1. the reaction Ir(C2H4)2(Cp)* → Ir(C2H4)(Cp)* + C2H4* on Ir(211) precovered with 7.7 NH per nm², 1.82 nm² cell: harmonic transition-state theory on r2SCAN+rVV10//rev-vdW-DF2 (remark: the same calculation in rev-vdW-DF2 missed its lab check on clean surfaces' barriers; an adsorbate's ring lies on the surface, and has nearly left its metal; the barrier may be too high, as the path starts above the reactants' lowest state; DFT didn't follow the whole path; may be too fast, as any rise to the separated fragments isn't counted) log10 of the rate constant of the forward reaction in s⁻¹ at 200 °C 5.2, log10 of the rate constant of the forward reaction in s⁻¹ at 300 °C 6.5, log10 of the rate constant of the forward reaction in s⁻¹ at 400 °C 7.5
2. the reaction TiBr4* → TiBr3* + Br* on Si-terminated C54-TiSi2(111) precovered with 8.8 CH3 per nm², 1.36 nm² cell: harmonic transition-state theory on optB88-vdW//rev-vdW-DF2 (remark: the same calculation in rev-vdW-DF2 missed its lab check on clean surfaces' barriers; the surface itself rearranges; the layer rearranges into a higher form than its reference, and a lower one may exist; may include a further rebuilding of the surface; may be too fast, as any rise to the separated fragments isn't counted) log10 of the rate constant of the forward reaction in s⁻¹ at 200 °C -4.8, log10 of the rate constant of the forward reaction in s⁻¹ at 300 °C -1.9, log10 of the rate constant of the forward reaction in s⁻¹ at 400 °C 0.1, log10 of the reactive uptake coefficient at 300 °C, excluding site blocking by the layer -12.8